DFT results

With DD-RSH-CAM, we obtain for Ag on La's site in cubic La2O3 (Ia-3) (on the 24d site with 6 O neighbours at a mean 2.45 Å) (remark: this charge state isn't settled) a dNN(Ag–O) at q = -1 of 2.15 Å, a distance of the Ag atom from the lattice site, charge -1 of 0.63 Å, a dNN(Ag–O) at q = -2 of 2.31 Å, a distance of the Ag atom from the lattice site, charge -2 of 0.71 Å, a dNN(Ag–O) at q = -4 of 2.53 Å and a distance of the Ag atom from the lattice site, charge -4 of 1.26 Å.

Calculations on the silver interstitial in LiNbO3-type lithium tantalate with DD-RSH-CAM (remark: this charge state isn't settled) yield a dNN(Ag–O) at q = +5 of 1.96 Å, a dNN(Ag–O) at q = +4 of 1.99 Å, a dNN(Ag–O) at q = +3 of 2.15 Å, a dNN(Ag–O) at q = +2 of 2.14 Å, a dNN(Ag–O) at q = +1 of 2.20 Å and a dNN(Ag–O) at q = 0 of 2.20 Å.

With DD-RSH-CAM, we obtain for substitutional silver on the scandium site in bixbyite scandium(III) oxide (Wyckoff 8a site, 6-fold coordinated by O, mean neighbour distance 2.12 Å) a dNN(Ag–O) at q = +2 of 2.00 Å, a distance of the Ag atom from the lattice site, charge +2 of 0.00 Å, a dNN(Ag–O) at q = +1 of 2.01 Å, a distance of the Ag atom from the lattice site, charge +1 of 0.00 Å, a dNN(Ag–O) at q = 0 of 2.17 Å and a distance of the Ag atom from the lattice site, charge 0 of 0.00 Å.

Calculations on the silver interstitial in ferroelectric orthorhombic hafnium dioxide with DFT (r2SCAN) (remark: this charge state isn't settled) yield a dNN(Ag–O) at q = -5 of 2.22 Å.